Calculated properties

Compound & Space group & Case & observed & Method & Remark & Result \\
\hline
AlAuHf & P$\bar{6}$m2, no. 187 & neutral $\mathrm{V_{Au}}$, 36-atom simulation cell & - & DFT-r2SCAN & - & average outward breathing displacement of the defect's nearest neighbours -0.110 Å; maximum host-atom displacement Δr$_{max}$ 0.110 Å \\
Sn$_{2}$InPd$_{2}$Au & P$\bar{3}$m1, no. 164 & - & - & PET-MAD-S 1.6 (machine-learned potential) & - & C$_{44}$ 2.30 GPa; Poisson's ratio (Voigt–Reuss–Hill average) 0.445 \\
MgTiPd & P4/nmm & neutral Mg vacancy, 54-atom cell & - & DFT-HSE06 & - & density of states N(E) averaged over approximately E$_{F}$ ± 0.4 eV 0.395 states/eV per atom \\
CoPS & P21/c & (001) surface, 13.3 Å film & - & DFT-HSE06 & - & calculated smallest direct gap 1.241 eV \\
Ba5InSi2 & Fmmm & - & - & DFT-r2SCAN & - & density of states N(E) averaged over approximately E$_{F}$ ± 0.4 eV 0.813 states/eV per atom \\
Cu$_{2}$Y$_{3}$(1 1 0) surface & Cmmm, no. 65 & 12.7 Å thin film & - & DFT-r2SCAN & - & electron work function 3.19 eV \\
Co$_{2}$FeMn & I$\bar{4}$m2, no. 119 & neutral $\mathrm{V_{Mn}}$, 32-atom simulation cell & - & MS-B86bl & - & density of states N(E) averaged over approximately E$_{F}$ ± 0.4 eV 0.896 states/eV per atom; near-E$_{F}$ spin polarization -21.93 %; net spin magnetization integrated over the cell 42.53 μB; maximum site-projected spin moment 2.443 μB \\
Sb2Te3 & P-3m1 & - & Sb2Te3 (R-3m): density 6.49 g/cm³ & r²SCAN+D3(BJ) & - & lattice parameter a 4.262 Å; cell length c 10.60 Å; volumetric mass density 6.238 g cm⁻³; mean nearest-neighbour distance 3.026 Å; avg. interlayer spacing 10.60 Å \\
CdHgZn6Te8 & Cm & - & - & HSEsol & - & calculated electronic band gap 1.40 eV \\
SnGaCo & F$\bar{4}$3m, no. 216 & $\mathrm{Al_{Ga}}$, site fraction 1/8 & - & PET-MAD-S 1.6 (machine-learned potential) & - & energy of substitution -0.36 eV \\
RhFeNb$_{6}$ & Pm$\bar{3}$, no. 200 & $\mathrm{Pt_{Rh}}$, site fraction 1/4 & - & DFT-r2SCAN & doubtful: the average over energy may be far from the value at the Fermi level itself, and can even change the other way & density of states N(E) averaged over approximately E$_{F}$ ± 0.4 eV 0.759 states/eV per atom \\
Hf5MnRh4 & P4/mmm & (110) surface, 9.0 Å film & - & DFT-PBEsol & - & electron work function 4.15 eV \\
CuCaP & P6$_{3}$/mmc, no. 194 & $\mathrm{Ge_{P}}$, x_Ge = 25% & - & DFT-r2SCAN & - & density of states N(E) averaged over approximately E$_{F}$ ± 0.4 eV 0.177 states/eV per atom \\
GaY$_{6}$As$_{2}$ & - & thin film exposing the (10$\bar{1}$0) face, approximately 14 Å thick, indexed in the unit cell of the ordered structure & - & DFT-r2SCAN & - & electron work function 2.97 eV \\
Rb2CdZn2O4 & C2/m & (110) surface, 6.5 Å film & - & DFT-HSE06 & doubtful: the cells may differ in a second way, such as a distortion that only some of them made, so their differences needn't come from the stated change & mean nearest-neighbour distance 2.100 Å \\
ZrSc$_{3}$(11$\bar{2}$0) surface & P$\bar{6}$m2, no. 187 & 9.8 Å thin film & - & DFT (LDA) & - & electron work function 3.24 eV \\
orthorhombic TiGdO$_{3}$(1 0 0) surface & - & 8.4 Å thin film & - & DFT-r2SCAN & - & maximum site-projected spin moment 6.834 μB \\
CuAuF5 & C2/c & - & - & AK13 & - & maximum site-projected spin moment 0.739 μB \\
BaSr3Rh4Co4Sn8 & I4mm & - & - & r²SCAN+rVV10 & - & calculated electronic band gap 0.00 eV \\
ZnHg$_{3}$MgTe$_{5}$ & R3m, no. 160 & - & - & DFT-HSE06 & - & lattice parameter a 4.569 Å; cell length c 56.02 Å; volumetric mass density 6.538 g cm⁻³; mean nearest-neighbour distance 2.780 Å; minimum interatomic distance 2.674 Å \\
Ta4NbMo5 & P4/mmm & (110) surface, 9.0 Å film & - & DFT-HSE06 & doubtful & density of states N(E) averaged over approximately E$_{F}$ ± 0.2 eV 0.558 states/eV per atom \\
Ga$_{3}$In$_{2}$AlPAs$_{5}$ & R3, no. 146 & - & - & DFT-r2SCAN & - & volume per atom 24.1 Å³ per atom \\
Pt$_{5}$Ti$_{5}$Ge$_{3}$Si$_{2}$ & Imm2, no. 44 & neutral $\mathrm{Pt_{Si}}$, 30-atom simulation cell & - & DFT-r2SCAN & doubtful: the moment doesn't fit the electron count, so bands are partly filled on this k-mesh & net spin magnetization integrated over the cell 1.555 μB; maximum site-projected spin moment 0.267 μB \\
Al$_{2}$NiRu$_{2}$(1 1 0) surface & I4mm, no. 107 & 4.2 Å thin film & - & HSE12 & - & calculated electronic band gap 0.00 eV \\